compound & space group & case & functional & Voronoi atomic spin population ρ [electrons] \\
\hline
monoclinic HfO2 & P21/c & Sc_Hf–W_Hf, charge +2, spin 1/2, about C1 symmetry, nucleus: Sc with 7 O at 2.09 to 2.30 Å, part of the defect, 2.18 Å from the atom with the most spin & PBEsol on HSE06 geometries & -0.006 \\